[DFT-PBEsol] BiSb3Se2Te4, 2D form: E_vac − E_CBM = 4.39 eV
[DFT-HSE06] hafnium disulphide, neutral S vacancy defect (Vac_{S}) in a sheet, 36-atom cell (remark: doubtful: the step to a band edge, which was taken from another method's bands, may not hold here): E_vac − E_CBM = 4.73 eV
[DFT-r2SCAN] elemental silicon(001) surface (Ia-3), 6.7 Å film, hydrogen-capped: E_vac − E_CBM = 3.49 eV
[PBE0@PBE] MgZnO2(11-20) surface (R-3m), 6.0 Å film: E_vac − E_CBM = 3.18 eV
[DFT-PBE] Rb2S3 (Cmc21), (100) surface, 11.0 Å film: E_vac − E_CBM = 3.06 eV
[DFT (LDA)] stishovite (silicon dioxide) (P4_2/mnm), (100) surface plane, 10.6 Å film: E_vac − E_CBM = 4.18 eV; vs experiment: SiO2 (amorphous): electron affinity 0.9 eV (298 K)
[DFT-PBEsol] Ga5P2As2Sb(010) surface (Cm), 8.0 Å film: E_vac − E_CBM = 4.10 eV
[DFT (LDA)] chalcopyrite copper indium disulfide(110) surface, 3.9 Å film: E_vac − E_CBM = 4.21 eV; vs experiment: CuInS2 (chalcopyrite, I-42d): electron affinity 4.04 eV